{"compound": "scandium lead zirconium oxide (Sc2PbZrO6)", "space_group": "P4/mmm", "method": "PBE", "remark": "doubtful", "direction-averaged hole mass m_h (harmonic mean) [m_0]": 1.113}
{"compound": "Na2SeO3", "space_group": "P321", "system": "+2.25% biaxial strain in the (0001) plane, other dimensions held", "method": "LDA", "direction-averaged hole mass m_h (harmonic mean) [m_0]": 7.259}
{"compound": "TaNbO5", "space_group": "Pmc21", "system": "+1.5% uniaxial strain along [010]", "method": "AM05", "remark": "doubtful", "direction-averaged hole mass m_h (harmonic mean) [m_0]": 5.138}
{"compound": "In2GaAlN4", "space_group": "Cm", "method": "LAK", "direction-averaged hole mass m_h (harmonic mean) [m_0]": 0.388}
{"compound": "Pb2Zn2S3Se", "space_group": "P3m1", "method": "r2SCAN", "direction-averaged hole mass m_h (harmonic mean) [m_0]": 0.739}
{"compound": "Ga4TeSe2S", "space_group": "Cm", "system": "ε_biax = +1.2% in the (001) plane", "method": "rev-vdW-DF2", "direction-averaged hole mass m_h (harmonic mean) [m_0]": 0.307, "strain energy [meV atom⁻¹]": 1.405, "avg. in-plane stress (+ = tension) [GPa]": 0.877}
{"compound": "silver gold scandium oxide (AgAuSc2O4)", "space_group": "P-6m2", "method": "revPBE", "direction-averaged hole mass m_h (harmonic mean) [m_0]": 0.598}
{"compound": "hafnium tin oxide (HfSnO4)", "space_group": "P21/m", "method": "r2SCAN", "remark": "doubtful", "direction-averaged hole mass m_h (harmonic mean) [m_0]": 4.330}
{"compound": "Bi2O2BrI", "space_group": "P4mm", "method": "PBE+D3", "remark": "doubtful", "direction-averaged hole mass m_h (harmonic mean) [m_0]": 0.700}
{"compound": "scandium zinc aluminum oxide (ScZnAlO4)", "space_group": "R3m", "system": "ε_biax = -2% in the (0001) plane", "method": "vdW-DF-cx", "remark": "doubtful", "direction-averaged hole mass m_h (harmonic mean) [m_0]": 1.971}
{"compound": "Mo2SSe3", "space_group": "Pmn21", "system": "ε_biax = -2.4% in the (001) plane", "method": "r2SCAN+D3(BJ)", "direction-averaged hole mass m_h (harmonic mean) [m_0]": 1.040, "strain energy [meV atom⁻¹]": 18.48, "avg. in-plane stress (+ = tension) [GPa]": -6.286}
{"compound": "normal spinel MnGa2O4", "method": "PBEsol", "remark": "doubtful", "direction-averaged hole mass m_h (harmonic mean) [m_0]": 3.744}
{"compound": "W2S3Se", "system": "2D form, both in-plane lattice constants changed by -1%", "method": "GFN1-xTB (tight binding)", "direction-averaged hole mass m_h (harmonic mean) [m_0]": 0.728, "strain energy [meV atom⁻¹]": 2.578, "average in-plane stress (tensile positive) [N/m]": -1.404}
{"compound": "cadmium magnesium tin oxide (Cd3MgSn2O8)", "space_group": "Pm", "system": "ε_biax = -2% in the (100) plane", "method": "PBEsol", "remark": "doubtful", "direction-averaged hole mass m_h (harmonic mean) [m_0]": 2.575, "strain energy [meV atom⁻¹]": 7.944}
{"compound": "Ga3AlP4", "space_group": "Amm2", "system": "at 3 GPa", "method": "rSCAN", "direction-averaged hole mass m_h (harmonic mean) [m_0]": 0.261}
{"compound": "Zn6SSe4Te", "space_group": "P3m1", "method": "PBEsol", "direction-averaged hole mass m_h (harmonic mean) [m_0]": 0.251}